Compound & Case & Method & Result \\
\hline
homogeneous gas reaction in which ScBr3 and Al(CH3)2Cl swap ligands to yield ScBr2Cl and Al(CH3)2Br & - & ωB97X-D3(BJ) & Sc–Br bond distance (reacting bond, first reactant) 2.41 Å; BO_Mayer(Sc–Br) of the reacting bond in reactant 1 1.12; first reactant's Hirshfeld charge on scandium 0.59 e; bond distance d(Al–Cl) (reactant 2, reacting bond) 2.11 Å; second-reactant Mayer bond order for the Al–Cl bond that undergoes reaction 1.14; aluminum partial charge in reactant 2 (Hirshfeld scheme) 0.58 e \\
initial complex of ScBr3 with Al(CH3)3 on the gas-phase ligand-exchange pathway to Sc(CH3)Br2 + Al(CH3)2Br & singlet & ωB97X-D3(BJ) & scandium–bromine distance for the bond that the reaction cleaves 2.43 Å; Mayer bond order for the scandium–bromine bond that undergoes cleavage in the reaction 1.07; aluminum–carbon distance for the bond that the reaction cleaves 1.99 Å; Mayer bond order for the aluminum–carbon bond that undergoes cleavage in the reaction 0.90; d(Sc–C) for the bond formed by the reaction 2.42 Å; Sc-C MBO (bond formed on reaction) 0.49 \\
initial complex of ScBr3 with AlH(CH3)2 on the gas-phase ligand-exchange pathway to ScHBr2 + Al(CH3)2Br & singlet & ωB97X-D3(BJ) & scandium–bromine distance for the bond that the reaction cleaves 2.53 Å; Mayer bond order for the scandium–bromine bond that undergoes cleavage in the reaction 0.73; aluminum–hydrogen distance for the bond that the reaction cleaves 1.58 Å; Mayer bond order for the aluminum–hydrogen bond that undergoes cleavage in the reaction 0.97; d(Sc–H) for the bond formed by the reaction 4.14 Å; Sc-H MBO (bond formed on reaction) 0.00 \\
the gas-phase silylation ScBr3 + SiH2Cl2 → Sc(SiHCl2)Br2 + HBr & - & ωB97X-D3(BJ) & Sc–Br bond distance (reacting bond, first reactant) 2.41 Å; BO_Mayer(Sc–Br) of the reacting bond in reactant 1 1.12; first reactant's Hirshfeld charge on scandium 0.59 e; bond distance d(H–Si) (reactant 2, reacting bond) 1.47 Å; second-reactant Mayer bond order for the H–Si bond that undergoes reaction 0.94 \\